First-principles data

Crystal  Symmetry  System  Theory  Remark  Result
intermetallic BaNbPt4  F-43m, #216  constrained to the BaZrPt4 lattice  DFT (PBEsol)  -  density of states within about 0.2 eV of the Fermi level 1.198 states/eV per atom
magnesium zinc oxide (Mg2ZnO3)  P-3m1, #164  ε_biax = +1.2% in the (0001) plane  DFT-LDA  without LO-TO splitting  highest zone-center phonon 620 cm-1
tin lead silicide (Sn2PbSi5)  Cmm2, #35  -  DFT-LDA  -  formation energy 0.2 eV/atom
permingeatite (Cu3SbSe4)  -  -  DFT (PBEsol)  -  density of states within about 0.2 eV of the Fermi level 0.302 states/eV per atom
Ag6CTe  P-6m2, #187  -  PET-OMAD-S (machine-learned potential)  without LO-TO splitting  highest zone-center phonon 565 cm-1
Al4Hf3C6  R-3m  -  DFT (PBEsol)  -  density of states within about 0.4 eV of the Fermi level 0.142 states/eV per atom
SiGe  R-3m, #166  uniaxial strain ε = +1% along [11-20]  Tersoff (force field)  -  volume 21 Å³/atom
TaSbO5  Amm2  -  DFT-LDA  -  electron effective mass 0.48 m_e
intermetallic Pd2InAl3  Fmm2, #42  ε_biax = +1% in the (100) plane  DFT (PBEsol)  -  longest distance from Pd to its first shell of neighbours 2.779 Å; strain normal to the (100) plane -0.961 %
SnGeN2  Ima2, #46  ε_biax = -1.5% in the (001) plane  DFT (PBEsol)  -  volume 13 Å³/atom
BiSb3Se2Te4  Cm, #8  -  DFT (PBEsol)  -  lattice constant a 20.08 Å; lattice constant b 4.207 Å; lattice constant c 7.275 Å; density 6.756 g/cm³; mean distance to the nearest neighbour 2.952 Å; β of the conventional cell 96.29 °
lanthanum cobalt nickel oxide (La2CoNiO6)  R-3, #148  -  DFT (r2SCAN)  -  magnetic moment 0.3 μB/atom